{"compound": "B6P5N", "space_group": "P31m", "method": "DFT-PBEsol", "conduction-band effective mass [m₀]": 0.33}
{"compound": "2H-WSSe", "system": "nanosheet, 3-layer stack", "method": "PBE+D3(BJ)", "conduction-band effective mass [m₀]": 0.61}
{"compound": "TiBr3Cl", "space_group": "C2", "method": "PBE+D3(BJ)", "remark": "doubtful", "conduction-band effective mass [m₀]": 3.81}
{"compound": "BaSr2Zr3O9", "space_group": "P-3m1", "method": "DFT-PBE", "conduction-band effective mass [m₀]": 0.51}
{"compound": "ordered In0.4Sc0.6N", "space_group": "C2/m", "method": "DFT-PBEsol", "conduction-band effective mass [m₀]": 0.51}
{"compound": "Sn3Se4S2", "space_group": "P-1", "method": "GLLB-SC", "remark": "doubtful", "conduction-band effective mass [m₀]": 0.38}
{"compound": "W3S4Se2", "space_group": "Cm", "method": "DFT-PBE", "conduction-band effective mass [m₀]": 0.64}
{"compound": "CdLi2GeO4", "space_group": "C222_1", "method": "DFT (LDA)", "conduction-band effective mass [m₀]": 0.40}
{"compound": "Pb8SeS3Te4", "space_group": "R-3m", "method": "r2SCAN+rVV10", "conduction-band effective mass [m₀]": 0.15}
{"compound": "ordered Ga0.4Al0.6As", "space_group": "Cm", "method": "DFT (LDA)", "conduction-band effective mass [m₀]": 0.07}
{"compound": "Ga4TeSSe2", "space_group": "P3m1", "method": "PBE+D3(BJ)", "conduction-band effective mass [m₀]": 0.12}
{"compound": "Sc2TaNbO8", "space_group": "C2", "method": "DFT-PBE", "conduction-band effective mass [m₀]": 2.21}